formula	symmetry	system	functional	remark	effective mass of electrons [m_0]
ordered BaHf0.5Zr0.5O3	P4/mmm, no. 123	at a pressure of 6 GPa	GLLB-SC	doubtful: the result may have an error that comes from the set-up or the analysis	0.55